Calculations on U3CeK3Se8 [No. 166] with r²SCAN+rVV10 yield a U 5f PDOS per atom integrated over occupied states of 3.0, an occupied U 5f band center relative to the Fermi level of -0.71 eV, a Se 4p PDOS per atom integrated over occupied states of 4.6 and an occupied Se 4p band center relative to the Fermi level of -3.12 eV. Calculations on Ti2CrAl2CuS8 [No. 8] with r²SCAN yield a Cu 3d PDOS per atom integrated over occupied states of 9.7, an occupied Cu 3d band center relative to the Fermi level of -2.71 eV, an Al 3p PDOS per atom integrated over occupied states of 1.6, a Cr 3d PDOS per atom integrated over occupied states of 4.7, an occupied Cr 3d band center relative to the Fermi level of -3.34 eV and a Ti 3d PDOS per atom integrated over occupied states of 2.7. With r²SCAN, we obtain for Ir2CuZn3 [Cmmm] an Ir 5d PDOS per atom integrated over occupied states of 8.5, an occupied Ir 5d band center relative to the Fermi level of -2.64 eV, a Cu 3d PDOS per atom integrated over occupied states of 9.8, an occupied Cu 3d band center relative to the Fermi level of -3.25 eV, a Zn 3d PDOS per atom integrated over occupied states of 10 and an occupied Zn 3d band center relative to the Fermi level of -7.32 eV. With r²SCAN, we obtain for SnRu4Hf3 [No. 47] a Hf 5d PDOS per atom integrated over occupied states of 2.8, an occupied Hf 5d band center relative to the Fermi level of -3.25 eV, a Ru 4d PDOS per atom integrated over occupied states of 7.4, an occupied Ru 4d band center relative to the Fermi level of -2.92 eV, a Sn 5s PDOS per atom integrated over occupied states of 1.2 and an occupied Sn 5s band center relative to the Fermi level of -9.11 eV. Calculations on SnNi5Mn2 [No. 55] with r²SCAN yield a Mn 3d PDOS per atom integrated over occupied states of 5.6, an occupied Mn 3d band center relative to the Fermi level of -2.99 eV, a Ni 3d PDOS per atom integrated over occupied states of 8.9, an occupied Ni 3d band center relative to the Fermi level of -2.16 eV, a Sn 5s PDOS per atom integrated over occupied states of 1.5 and an occupied Sn 5s band center relative to the Fermi level of -8.88 eV. Calculations on PtRh6Fe5 [No. 65] with r²SCAN yield a Fe 3d PDOS per atom integrated over occupied states of 6.4, an occupied Fe 3d band center relative to the Fermi level of -3.81 eV, a Rh 4d PDOS per atom integrated over occupied states of 8.4, an occupied Rh 4d band center relative to the Fermi level of -2.96 eV, a Pt 5d PDOS per atom integrated over occupied states of 9.0 and an occupied Pt 5d band center relative to the Fermi level of -3.24 eV. Calculations on SrGe5 [No. 74] with r²SCAN yield a Ge 4s PDOS per atom integrated over occupied states of 1.5, an occupied Ge 4s band center relative to the Fermi level of -8.32 eV, a Ge 4p PDOS per atom integrated over occupied states of 2.7 and an occupied Ge 4p band center relative to the Fermi level of -3.63 eV. With r²SCAN+U, we obtain for V2OF5 [No. 1] a V 3d PDOS per atom integrated over occupied states of 2.9, a VBM-referenced center of mass of the occupied V 3d partial DOS of -3.17 eV, an O 2p PDOS per atom integrated over occupied states of 4.6, a VBM-referenced center of mass of the occupied O 2p partial DOS of -3.90 eV, a F 2p PDOS per atom integrated over occupied states of 5.6 and a VBM-referenced center of mass of the occupied F 2p partial DOS of -4.98 eV. With r²SCAN, we obtain for GaPt2SrSi [No. 129] a Pt 5d PDOS per atom integrated over occupied states of 9.0, an occupied Pt 5d band center relative to the Fermi level of -3.89 eV, a Ga 4s PDOS per atom integrated over occupied states of 1.4, an occupied Ga 4s band center relative to the Fermi level of -6.70 eV, a Ga 4p PDOS per atom integrated over occupied states of 2.3 and an occupied Ga 4p band center relative to the Fermi level of -3.27 eV. With r²SCAN+rVV10, we obtain for Mg3K2Br8 [No. 12] a K 3p PDOS per atom integrated over occupied states of 6.0, a VBM-referenced center of mass of the occupied K 3p partial DOS of -11.84 eV, a Br 4p PDOS per atom integrated over occupied states of 5.7 and a VBM-referenced center of mass of the occupied Br 4p partial DOS of -1.31 eV. With r²SCAN, we obtain for Pb3RaO4 [No. 190] a Pb 6s PDOS per atom integrated over occupied states of 1.6, a VBM-referenced center of mass of the occupied Pb 6s partial DOS of -5.92 eV, a Pb 6p PDOS per atom integrated over occupied states of 1.3, a VBM-referenced center of mass of the occupied Pb 6p partial DOS of -2.20 eV, an O 2p PDOS per atom integrated over occupied states of 5.0 and a VBM-referenced center of mass of the occupied O 2p partial DOS of -1.88 eV. With r²SCAN, we obtain for Au3Pd2Y3 [No. 189] an Y 4d PDOS per atom integrated over occupied states of 2.0, an occupied Y 4d band center relative to the Fermi level of -2.89 eV, a Pd 4d PDOS per atom integrated over occupied states of 9.3, an occupied Pd 4d band center relative to the Fermi level of -3.52 eV, an Au 5d PDOS per atom integrated over occupied states of 9.6 and an occupied Au 5d band center relative to the Fermi level of -4.89 eV.